Compound & System & Theory & Remark & Fermi contact term a$_{iso}$ for ⁶⁷Zn [MHz] & ⁶⁷Zn hyperfine tensor eigenvalue closest to zero [MHz] & Principal ⁶⁷Zn hyperfine coupling constant of intermediate magnitude [MHz] & ⁶⁷Zn hyperfine coupling A$_{zz}$ (largest-magnitude principal value) [MHz] \\
\hline
non-crystalline In–Ga–Zn oxide with [In]:[Ga]:[Zn] = 1:3:6 & Zn atom (neighbours O at 1.95, 1.97, 2.08 and 2.11 Å; nearest metal Zn at 2.77 Å; 2.52 Å from the defect) at an O vacancy holding one H (charge 0; as H on metal; the missing O was bonded to 1 Ga and 3 Zn; nearest metals Zn at 1.5 Å, Ga at 2.0 Å, Zn at 2.5 Å, Ga at 3.1 Å and Zn at 3.1 Å) & DFT-r2SCAN & not checked against measurements; a learned potential made the glass; the isotropic part lacks core polarization; this form is never the stable one in HSE06 & 10.4 & 8.9 & 9.4 & 12.9 \\